First-principles data

| crystal | functional | remark | result |
|---|---|---|---|
| free-standing Janus MoSSe ML (2H) containing Se at one Mo site | r²SCAN+rVV10 | - | stable charge state at midgap Fermi level 0.00 e |
| free-standing SnO monolayer with Zn at the Sn site | rev-vdW-DF2 | a further charge may be stable | stable charge state at midgap Fermi level 0.00 e |
| CN on Se's site in free-standing monolayer 2H-WSe2 | HSE | - | stable charge state at midgap Fermi level 0.00 e; upper end of the range of stable charges 1 e; lowest stable charge state -1 e |
| N on S's site in free-standing monolayer 1T-ZrS2 | rev-vdW-DF2 | - | stable charge state at midgap Fermi level -1 e |